Calculated properties

Task: estimate the r2SCAN+D3(BJ)-ATM result for a neutral Ca-on-Sr antisite in Sr2CaGa2Ge2 (Immm) (35-atom cell).
Answer: density of states within about 0.4 eV of the Fermi energy 0.271 states/eV per atom

Q: What does PET-OMat-S (machine-learned potential) give for a neutral Sr interstitial in Sr6Mg2N (Fm-3m) (36-atom cell, from the pure elements)?
A: The formation enthalpy is 2.1 eV.

Q: What does HISS give for chalcopyrite-type zinc tin antimonide?
A: The calculated largest energy gap near the Fermi level is 0.943 eV and the calculated ε(lowest unoccupied) − ε(highest occupied) is 0.943 eV.
Experimentally, it has a band gap of 0.4 eV (chalcopyrite).

Q: What does GFN1-xTB (tight binding) give for ordered Sn0.125Ge0.625Si0.25 (I-4, no. 82)?
A: The K0 is 74 GPa.

Q: What does HSEsol give for a W4Ir5Zn(101) slab (P4/mmm, no. 123) (11.0 Å film)?
A: The calculated bandgap energy is 0.0 eV.

Q: What does r2SCAN give for the Hf_Zr^{0} defect in HfZrRuRh (F-43m, no. 216) (32-atom cell, from the pure elements)?
A: The formation enthalpy is -0.2 eV.

Task: estimate the PET-OMat-S (machine-learned potential) result for the As_Al^{0} defect (next to 1 As and 3 P) in ordered AlP0.5As0.5 (C2, no. 5) (36-atom cell, from the pure elements).
Answer: formation enthalpy 2.3 eV

Q: What does HLE16 give for an isolated sheet of AlPSiS (P3m1, no. 156) (1 layer)?
A: The CBM effective mass is 0.40 mₑ.

Task: estimate the PBEsol result for the Ga_As^{0} defect in Ga3AlP2As2 (Cmm2, no. 35) (32-atom cell, from the pure elements).
Answer: formation enthalpy 2.4 eV

Q: What does r2SCAN give for an ordered In0.75Ga0.25Te(11-20) slab (R-3m, no. 166) (6.4 Å film)?
A: The average nearest-neighbour interatomic distance is 2.846 Å, the height difference between the highest and lowest nuclei in the film is 5.295 Å and the smallest interatomic separation is 2.455 Å.

Q: What does LDA give for an InGa2Al3P6(100) slab (C2, no. 5) (5.9 Å film)?
A: The valence band maximum below the vacuum level is 5.7 eV.

Task: estimate the r2SCAN+rVV10 result for Mo substituting for Si in C40 CrSi2 (P6222) (1 in 18) (remark: doubtful: it includes the strain energy of another functional's geometry).
Answer: energy of substitution 2.9 eV

Q: What does r2SCAN give for the Ti_Cu^{0} defect in TiMoCu (P4/nmm, no. 129) (24-atom cell)?
A: The density of states within about 0.4 eV of the Fermi energy is 0.734 states/eV per atom.

Q: What does PBEsol give for BaMgAg (Pnma, no. 62) (remark: without LO-TO splitting)?
A: The maximum zone-center phonon frequency (no LO-TO splitting) is 183 1/cm.

Q: What does HSE06 give for the (110) surface of Ca4PbTe5 (I4/mmm) (9.5 Å film)?
A: The surface energy per unit area is 0.3 J/m^2.

Q: What does MACE-MPA-0 (machine-learned potential) give for a neutral O vacancy (site 4 of 4) in CsBa2Nb3O10 (P4/mmm) (32-atom cell, from the pure elements)?
A: The formation enthalpy is 5.2 eV.